First-principles data

AgRu2(P2O7)2 (P-1) by r2SCAN → single-crystal elastic constant C44 53.6 GPa, single-crystal elastic constant C55 61.1 GPa, single-crystal elastic constant C66 32.1 GPa, single-crystal elastic constant C14 12.5 GPa, single-crystal elastic constant C15 19.5 GPa, single-crystal elastic constant C16 -15.2 GPa